DFT results

thermal ALD of Mo on Mo(110) from MoO2(acac)2, then NH3, doses: 10 Pa for 2 s then 100 Pa for 10 s, with 5 s purges, acac: acetylacetonate by a mean-field microkinetic model on r2SCAN+rVV10//rev-vdW-DF2 (worse than guessing on published processes) (remark: this model missed its lab check; the model has no sink for the precursor's carbon, so any that stays limits growth; no growth of Mo, with solid C favoured; that may be false, as this functional puts deposition too far uphill; not yet steady) → net areal density of Mo atoms added per cycle at 100 °C 0.00 atoms/nm²